{"formula": "wolframite-type gallium orthotantalate", "sg": "P2/c, no. 13", "case": "+2.4% biaxial strain in the (001) plane", "xc": "PBEsol", "energy relative to the unstrained cell [meV/atom]": 12.83, "mean in-plane stress, positive in tension [GPa]": 7.724}
{"formula": "beta-bismuth tetratitanate", "case": "-2% biaxial strain in the (001) plane", "xc": "PET-OMat-S (machine-learned potential)", "energy relative to the unstrained cell [meV/atom]": 7.934, "mean in-plane stress, positive in tension [GPa]": -5.103}
{"formula": "Ta2BaAs2O11", "sg": "R-3m, no. 166", "case": "-2.4% biaxial strain in the (11-20) plane", "xc": "PBEsol", "energy relative to the unstrained cell [meV/atom]": 8.355, "mean in-plane stress, positive in tension [GPa]": -3.706}
{"formula": "MgMnCo2", "sg": "P4/mmm", "case": "-2.25% biaxial strain in the (001) plane, other dimensions held", "xc": "PET-OMat-S (machine-learned potential)", "energy relative to the unstrained cell [meV/atom]": 13.44, "mean in-plane stress, positive in tension [GPa]": -7.639}
{"formula": "ordered MgS0.8Te0.2", "sg": "I-4m2, no. 119", "case": "-2% biaxial strain in the (001) plane", "xc": "SG4", "energy relative to the unstrained cell [meV/atom]": 2.414, "mean in-plane stress, positive in tension [GPa]": -0.826}
{"formula": "ordered NbAs0.5P0.5", "sg": "Pc, no. 7", "case": "+3.6% shear strain between [100] and [010]", "xc": "r²SCAN+D3(BJ)", "energy relative to the unstrained cell [meV/atom]": 5.903, "shear stress [GPa]": 3.059}
{"formula": "ordered SnSe0.5S1.5", "sg": "R-3m, no. 166", "case": "+2.4% biaxial strain in the (0001) plane", "xc": "PBEsol", "energy relative to the unstrained cell [meV/atom]": 7.075, "mean in-plane stress, positive in tension [GPa]": 1.885}
{"formula": "YSH", "sg": "P-6m2", "case": "+1.6% biaxial strain in the (11-20) plane, other dimensions held", "xc": "AM05", "energy relative to the unstrained cell [meV/atom]": 5.371, "mean in-plane stress, positive in tension [GPa]": 3.598}
{"formula": "AlIrMnTa", "sg": "F-43m, no. 216", "case": "+1.5% uniaxial strain along [111], other dimensions held", "xc": "MACE-MPA-0 (machine-learned potential)", "energy relative to the unstrained cell [meV/atom]": 3.765, "uniaxial stress, positive in tension [GPa]": 5.495}
{"formula": "RbPtO6Cl", "sg": "P312", "case": "-1% uniaxial strain along [0001]", "xc": "r2SCAN", "energy relative to the unstrained cell [meV/atom]": 0.299, "uniaxial stress, positive in tension [GPa]": -0.657}
{"formula": "Sn7Se5Te2", "sg": "R-3m, no. 166", "case": "+2.25% shear strain between [11-20] and [0001]", "xc": "HSE06", "energy relative to the unstrained cell [meV/atom]": 2.209, "shear stress [GPa]": 1.094}
{"formula": "ordered In0.5Al0.5P", "sg": "P-4m2, no. 115", "case": "+1% biaxial strain in the (110) plane", "xc": "GFN1-xTB (tight binding)", "energy relative to the unstrained cell [meV/atom]": 1.247, "mean in-plane stress, positive in tension [GPa]": 0.834}
{"formula": "Ga4Ti2Lu", "sg": "I4/mmm, no. 139", "case": "+1.2% uniaxial strain along [001]", "xc": "PET-OMAD-S (machine-learned potential)", "energy relative to the unstrained cell [meV/atom]": 0.668, "uniaxial stress, positive in tension [GPa]": 1.090}
{"formula": "Cu7Si", "sg": "Fm-3m, no. 225", "case": "+1% uniaxial strain along [110]", "xc": "GFN1-xTB (tight binding)", "energy relative to the unstrained cell [meV/atom]": 0.229, "uniaxial stress, positive in tension [GPa]": 0.535}
{"formula": "ordered Cs0.5Li0.5I", "sg": "P4/nmm, no. 129", "case": "+1.5% uniaxial strain along [001]", "xc": "PBEsol", "energy relative to the unstrained cell [meV/atom]": 0.631, "uniaxial stress, positive in tension [GPa]": 0.330}
{"formula": "cadmium tin diarsenide", "sg": "P-4m2, no. 115", "case": "+2.4% biaxial strain in the (001) plane, other dimensions held", "xc": "mBEEF", "energy relative to the unstrained cell [meV/atom]": 10.25, "mean in-plane stress, positive in tension [GPa]": 2.562}
{"formula": "AgNCO", "sg": "Cmcm, no. 63", "case": "+2% biaxial strain in the (100) plane, other dimensions held", "xc": "MACE-MPA-0+D3(BJ) (machine-learned potential)", "energy relative to the unstrained cell [meV/atom]": 3.677, "mean in-plane stress, positive in tension [GPa]": 1.821}
{"formula": "HgCs2GeSe4", "sg": "I-42m, no. 121", "case": "-2.4% uniaxial strain along [110]", "xc": "PBEsol", "energy relative to the unstrained cell [meV/atom]": 0.843, "uniaxial stress, positive in tension [GPa]": -0.356}
{"formula": "beta-carborundum", "case": "+2.25% shear strain between [110] and [001]", "xc": "r²SCAN+D4", "energy relative to the unstrained cell [meV/atom]": 4.281, "shear stress [GPa]": 5.937}
{"formula": "B1 calcium monoselenide", "case": "+1.5% uniaxial strain along [111], other dimensions held", "xc": "optB88-vdW", "energy relative to the unstrained cell [meV/atom]": 1.637, "uniaxial stress, positive in tension [GPa]": 1.302}
{"formula": "AlB2-type TaB2", "sg": "P6/mmm", "case": "-3% uniaxial strain along [11-20], other dimensions held", "xc": "PET-MAD-S 1.6 (machine-learned potential)", "energy relative to the unstrained cell [meV/atom]": 13.87, "uniaxial stress, positive in tension [GPa]": -16.76}
{"formula": "InGaS2", "sg": "Pmn21", "case": "-2.4% uniaxial strain along [010], other dimensions held", "xc": "PBEsol", "remark": "doubtful: it relaxed to a cell whose proportions differ from the given one's by over 8%", "energy relative to the unstrained cell [meV/atom]": 5.876, "uniaxial stress, positive in tension [GPa]": -3.862}
{"formula": "Mg2ZnCdPt2O8", "sg": "Imm2", "case": "+1% uniaxial strain along [010]", "xc": "r2SCAN", "energy relative to the unstrained cell [meV/atom]": 0.814, "uniaxial stress, positive in tension [GPa]": 2.270}
{"formula": "Al4GaN2P3", "sg": "I-4m2, no. 119", "case": "-1.2% biaxial strain in the (001) plane", "xc": "r2SCAN", "energy relative to the unstrained cell [meV/atom]": 2.603, "mean in-plane stress, positive in tension [GPa]": -2.207}
{"formula": "β-trisilicon tetranitride", "case": "+3.38% shear strain between [0001] and [11-20]", "xc": "PBEsol", "energy relative to the unstrained cell [meV/atom]": 3.601, "shear stress [GPa]": 3.259}
{"formula": "indium orthoniobate", "sg": "Pnc2, no. 30", "case": "-1.2% biaxial strain in the (001) plane", "xc": "PET-OMat-S (machine-learned potential)", "energy relative to the unstrained cell [meV/atom]": 2.927, "mean in-plane stress, positive in tension [GPa]": -3.078}
{"formula": "3R-tungsten(IV) selenide", "case": "+0.5% biaxial strain in the (0001) plane", "xc": "LDA", "energy relative to the unstrained cell [meV/atom]": 0.683, "mean in-plane stress, positive in tension [GPa]": 1.191}
{"formula": "Ag3AsSe4", "sg": "P-43m", "case": "-2.4% biaxial strain in the (111) plane, other dimensions held", "xc": "PET-OMAD-S (machine-learned potential)", "energy relative to the unstrained cell [meV/atom]": 11.53, "mean in-plane stress, positive in tension [GPa]": -3.172}
{"formula": "B3NP2", "sg": "Imm2, no. 44", "case": "+3% uniaxial strain along [010], other dimensions held", "xc": "GFN1-xTB (tight binding)", "energy relative to the unstrained cell [meV/atom]": 12.75, "uniaxial stress, positive in tension [GPa]": 13.48}
{"formula": "LaLi2AgP2", "sg": "P-3m1, no. 164", "case": "-3% uniaxial strain along [0001]", "xc": "PBEsol+D3(BJ)", "energy relative to the unstrained cell [meV/atom]": 6.805, "uniaxial stress, positive in tension [GPa]": -4.361}
{"formula": "MgCN2", "sg": "R-3m", "case": "+0.5% biaxial strain in the (11-20) plane", "xc": "PBEsol", "energy relative to the unstrained cell [meV/atom]": 0.394, "mean in-plane stress, positive in tension [GPa]": 1.415}
{"formula": "TeSeO6", "sg": "R-3", "case": "-1.2% uniaxial strain along [0001]", "xc": "PET-OMAD-S+D3(BJ) (machine-learned potential)", "energy relative to the unstrained cell [meV/atom]": 0.985, "uniaxial stress, positive in tension [GPa]": -2.461}